{"formula": "cubic (SF3)(BF4)", "sg": "P213", "case": "element: S", "xc": "the Bethe-Salpeter equation for an X-ray absorption spectrum (on r2SCAN's bands)", "X-ray absorption cross section at the first maximum of the sulfur K edge from the Bethe–Salpeter equation [Mb]": 1.51}